compound, space group, case, theory, remark, result
trigonal Cd2SSe, "P3m1, No. 156", under uniaxial strain of +1% in the [11-20] direction, Stillinger-Weber (force field), -, ΔE vs. the undeformed cell 0.741 meV atom⁻¹; axial stress under uniaxial loading (tensile positive) 0.874 GPa
monoclinic InGaTeSe, "P2/m, No. 10", under uniaxial strain of -1.6% in the [001] direction, PET-MAD-S 1.6 (machine-learned potential), -, ΔE vs. the undeformed cell 1.035 meV atom⁻¹; axial stress under uniaxial loading (tensile positive) -0.818 GPa
rhombohedral Pb4S3Se, "R-3m, No. 166", "(0001) in-plane biaxial strain of -3%, no out-of-plane cell relaxation", optB88-vdW, -, ΔE vs. the undeformed cell 19.33 meV atom⁻¹; ⟨σ_∥⟩ (tension positive) -3.883 GPa
rhombohedral YGa3O6, "R3, No. 146", "(0001) in-plane biaxial strain of -3%, no out-of-plane cell relaxation", GFN1-xTB (tight binding), -, ΔE vs. the undeformed cell 16.74 meV atom⁻¹; ⟨σ_∥⟩ (tension positive) -9.550 GPa
orthorhombic TiWO5, "Amm2, No. 38", "(010) in-plane biaxial strain of +3%, no out-of-plane cell relaxation", DFT (LDA), -, ΔE vs. the undeformed cell 35.56 meV atom⁻¹; ⟨σ_∥⟩ (tension positive) 14.41 GPa
tetragonal YSc4AlN6, "P4mm, No. 99", "(001) biaxial strain, ε = -1%", DFT-PBEsol, -, ΔE vs. the undeformed cell 2.885 meV atom⁻¹; ⟨σ_∥⟩ (tension positive) -3.888 GPa
VNbCN, P3m1, -3% biaxial strain in the (0001) plane, PET-OMat-S (machine-learned potential), -, ΔE vs. the undeformed cell 33.83 meV atom⁻¹; ⟨σ_∥⟩ (tension positive) -19.35 GPa
ferruccite (NaBF4), -, "[010], [001] shear strain component = +1.2%", DFT (LDA), -, ΔE vs. the undeformed cell 0.100 meV atom⁻¹; shear stress component 0.250 GPa
trigonal Mo2S3Te, "P3m1, No. 156", under uniaxial strain of -0.75% in the [0001] direction, DFT (LDA), -, ΔE vs. the undeformed cell 0.252 meV atom⁻¹; axial stress under uniaxial loading (tensile positive) -0.477 GPa
monoclinic Bi4AsTe4Cl, "C2/m, No. 12", "(100) in-plane biaxial strain of -3%, no out-of-plane cell relaxation", PBE+D3(BJ), -, ΔE vs. the undeformed cell 18.74 meV atom⁻¹; ⟨σ_∥⟩ (tension positive) -3.249 GPa
AgCuHgI4, P222, +0.8% biaxial strain in the (100) plane, SevenNet-l3i5 (machine-learned potential), -, ΔE vs. the undeformed cell 0.207 meV atom⁻¹; ⟨σ_∥⟩ (tension positive) 0.110 GPa
orthorhombic InAl2As2Sb, "Imm2, No. 44", under uniaxial strain of -3% in the [001] direction, MACE-MPA-0 (machine-learned potential), -, ΔE vs. the undeformed cell 3.294 meV atom⁻¹; axial stress under uniaxial loading (tensile positive) -1.230 GPa
Pb2ZrTiO6, P4mm, -0.8% biaxial strain in the (001) plane, AM05, -, ΔE vs. the undeformed cell 0.720 meV atom⁻¹; ⟨σ_∥⟩ (tension positive) -1.045 GPa
gray antimony (Sb), -, "(0001) biaxial strain, ε = +1.2%", PET-OMat-S (machine-learned potential), -, ΔE vs. the undeformed cell 2.328 meV atom⁻¹; ⟨σ_∥⟩ (tension positive) 0.994 GPa
Ru5Rh, C2/m, +2.4% biaxial strain in the (001) plane, DFT-r2SCAN, doubtful, ΔE vs. the undeformed cell 32.97 meV atom⁻¹
trigonal PdNiIn3, "P3m1, No. 156", under uniaxial strain of -1.5% in the [0001] direction, PET-OMAD-S (machine-learned potential), -, ΔE vs. the undeformed cell 2.243 meV atom⁻¹; axial stress under uniaxial loading (tensile positive) -2.660 GPa